Calculated properties

Compound  Symmetry  Method  Remark  E − E(Fmm2 ordering) [meV atom⁻¹]
ordered Ga0.5Al0.5Sb0.25P0.25As0.5  C2, #5  DFT-LDA  doubtful: it includes the strain energy of another functional's geometry  7.877